Crystal & Symmetry & System & Method & Remark & Result \\
\hline
Cs2RbTlCl4 & I4/mmm & uniaxially strained by -2% along [001] & PET-OMAD-S (machine-learned potential) & - & lowest ω_opt(Γ) (< 0 if imaginary) -58.53 cm⁻¹ \\
NiPdZn2As2 & P-4m2 & uniaxially strained by +1.5% along [100], zero transverse strain & r2SCAN & - & theoretical band-gap energy 0.00 eV \\
Cd3ZnS3Te & P3m1 & under biaxial strain of +1.5% in the (0001) plane & PBEsol & - & theoretical band-gap energy 0.00 eV \\
W3RuN4 & P3m1 & - & PBEsol & - & atomic volume 11.4 Å^3/atom \\
Rh2CuZn3 & Cmmm & - & PBEsol & - & DOS near E_F (about ±0.2 eV) 0.191 states/eV per atom; Hill shear modulus 71.10 GPa; Young's modulus E in the Hill approximation 188.1 GPa; Poisson's ratio ν_H in the Hill approximation 0.323; polycrystalline P-wave velocity 5.215 km s⁻¹; polycrystalline shear wave velocity 2.668 km s⁻¹ \\
Sc5Ir & C2/m & - & r2SCAN & - & average Ir-site bond length (8 nearest neighbors) 2.772 Å \\
Ga3AlPAs3 & P3m1 & - & GFN1-xTB (tight binding) & without LO-TO splitting & ω_max(Γ) 340 cm⁻¹ \\
Li3PSe3S & Cm & - & HSE06 & - & theoretical band-gap energy 3.12 eV \\
Ta2Nb5 & R-3m & - & PBEsol & without LO-TO splitting & ω_max(Γ) 204 cm⁻¹ \\
Ba2Ag2SeTeF2 & P4mm & - & PBEsol & - & theoretical E_g^dir 1.318 eV \\
BaHfBi2 & R-3m & - & r2SCAN+SOC & - & DOS near E_F (about ±0.2 eV) 0.226 states/eV per atom; mean Fermi velocity ⟨v_F⟩ 5.582 10⁵ m/s \\
NbRu2Mo3 & Amm2 & - & HISS & - & atomic volume 15.1 Å^3/atom \\